{"compound": "kesterite Ag2ZnSnTe4", "method": "r2SCAN meta-GGA", "lattice thermal conductivity along the most conductive direction at 300 K (BTE, r2SCAN) [W/m-K]": 1.73, "average lattice thermal conductivity κL at 300 K without isotope scattering (Boltzmann transport equation, r2SCAN) [W/m-K]": 1.73, "τ_4ph⁻¹/τ_tot⁻¹ for heat-carrying modes (r2SCAN-BTE, T = 300 K) [%]": 24.9, "cutoff MFP giving half of the total lattice thermal conductivity at 300 K by the BTE with the r2SCAN meta-GGA [nm]": 114.5, "a-axis lattice thermal conductivity at 300 K (r2SCAN, phonon BTE) [W/m-K]": 1.73, "phonon thermal conductivity along b at 300 K from r²SCAN Boltzmann transport calculations [W/m-K]": 1.73}